First-principles data

## MgCoGe2O6 (space group P21/c)
HSE06 hybrid DFT results
computed smallest direct gap: 3.35 eV

## Na2AgCeBr6 (sodium silver cerium bromide) (space group C2)
r²SCAN+U results
computed smallest direct gap: 2.13 eV

## Nd2O2(O2) (space group C2/m)
r2SCAN meta-GGA results
remark: 4f levels left out
computed smallest direct gap: 4.33 eV

## KTlZnBr4 (potassium thallium zinc bromide) (space group P21/m)
HSE06 hybrid DFT results
computed smallest direct gap: 4.87 eV
computed SOC-corrected band gap: 4.50 eV
computed smallest same-k valence-to-conduction gap with SOC: 4.55 eV

## AcSiS3 (space group P21/c)
HSE06 hybrid DFT results
computed smallest direct gap: 3.80 eV
computed SOC-corrected band gap: 3.64 eV
computed smallest same-k valence-to-conduction gap with SOC: 3.79 eV

## FrCuNpSe3 (francium copper neptunium selenide) (space group Cmcm)
HSE06 hybrid DFT results
computed smallest direct gap: 2.01 eV

## Sr2OBr2 (space group Ibam)
HSE06 hybrid DFT results
computed smallest direct gap: 4.80 eV
computed SOC-corrected band gap: 4.78 eV

## 8H-BaMnO3
HSE06 hybrid DFT results
computed smallest direct gap: 3.56 eV

## Hg(NO3)(OH) (space group P21/c)
r²SCAN+rVV10 results
computed smallest direct gap: 2.37 eV
computed SOC-corrected band gap: 2.34 eV

## ordered Cs0.2K0.8I (space group Immm)
HSE06 hybrid DFT results
computed smallest direct gap: 4.94 eV
computed SOC-corrected band gap: 4.60 eV
computed smallest same-k valence-to-conduction gap with SOC: 4.60 eV

## CsKTlSb (cesium potassium thallium antimonide) (space group Amm2)
HSE06 hybrid DFT results
computed smallest direct gap: 0.69 eV
computed SOC-corrected band gap: 0.50 eV
computed smallest same-k valence-to-conduction gap with SOC: 0.54 eV

## Cs2MoBrCl5 (space group I4mm)
HSE06 hybrid DFT results
computed smallest direct gap: 1.49 eV

## Rb3LiCe2Se6 (rubidium lithium cerium selenide) (space group C2/m)
HSE06 hybrid DFT results
computed smallest direct gap: 2.08 eV
computed SOC-corrected band gap: 1.94 eV

## Tl2WCl8 (thallium tungsten chloride) (space group C2/m)
r²SCAN+rVV10 results
computed smallest direct gap: 0.09 eV
computed SOC-corrected band gap: 0.06 eV

## CdInSbTe (space group R3m)
HSE06 hybrid DFT results
computed smallest direct gap: 0.82 eV
computed SOC-corrected band gap: 0.55 eV
computed smallest same-k valence-to-conduction gap with SOC: 0.55 eV

## Mg2HfO4 (magnesium hafnium oxide) (space group Fd-3m)
HSE06 hybrid DFT results
computed smallest direct gap: 6.29 eV
computed SOC-corrected band gap: 6.10 eV
computed smallest same-k valence-to-conduction gap with SOC: 6.29 eV